Computed values

| Compound | Space group | Theory | Remark | Hole mass (harmonic mean over directions) [m_e] |
|---|---|---|---|---|
| BaCaZnSb2 | Cmc21 | r2SCAN | - | 0.324 |
| CsTlAg<sub>2</sub>Br<sub>3</sub>Cl | P1 | SOGGA | - | 0.864 |
| CsYIn<sub>2</sub>BrCl<sub>5</sub> | P1 | r2SCAN | doubtful | 1.974 |
| N<sub>4</sub>S<sub>5</sub> | P2<sub>1</sub> | rVV10 | doubtful | 1.958 |
| NaAgMgSnS<sub>4</sub> | I-4 | HSE06 | doubtful | 0.821 |
| RbNaAu4P2 | I-4 | LDA | - | 0.185 |
| Li2Sr2PAs | P-6m2 | r2SCAN | - | 0.338 |
| YAlCO | P63mc | r2SCAN | - | 0.627 |